Calculated properties

compound  space group  case  functional  remark  mean electron mass [m_e]  experiment
orthorhombic LiSnNO  No. 59  -  r²SCAN-L  -  0.26  -
Kr  Fm-3m  at 4 GPa  LDA  -  0.33  Kr (solid, Fm-3m) at ambient pressure: electron mass = 0.5 m_e (from Wannier series of methyl iodide impurity, impurity absorption spectra)
trigonal HfZrPtS6  No. 156  -  r²SCAN+D3(BJ)  -  0.63  -
orthorhombic C2HCl5  No. 62  under uniaxial strain of +0.8% in the [001] direction  LDA  -  2.08  -
triclinic C4H20B4Cl2P2O6  No. 2  -  LDA  doubtful  8.48  -
tetragonal carbon dioxide (CO2)  No. 136  -  r²SCAN-L  -  0.73  -
monoclinic H4MnO2Cl2  No. 12  under uniaxial strain of -1.5% in the [001] direction  r2SCAN  not the ground state; doubtful  1.93  -
CdZn3O4  Cm  on the lattice of MgZn3O4  LAK  -  0.19  -
monoclinic SrTa2As2O11  No. 8  fixed SrTa2V2O11 cell  PBEsol  -  0.60  -
tetragonal Hf2ZrPbO8  No. 111  -  TPSS  -  0.84  -
tetragonal NaAlSiS4  No. 82  -  vdW-DF-C09  -  1.94  -
trigonal BeCdHgSe3  No. 156  ε_biax = +1% in the (0001) plane, all other strains zero  PBEsol  doubtful: the gap is so narrow that the bands may be inverted  0.04  -
monoclinic Ga2Al3BAs6  No. 8  (010)-plane biaxial strain: +2.4%  EV93  -  0.15  -
monoclinic Se3S2  No. 9  -  rev-vdW-DF2  -  0.70  -
trigonal NiPtO4  No. 164  under uniaxial strain of -1% in the [0001] direction  r²SCAN+rVV10  -  1.21  -
stannite copper zinc germanium sulfide  -  -  PBEsol  -  0.10  -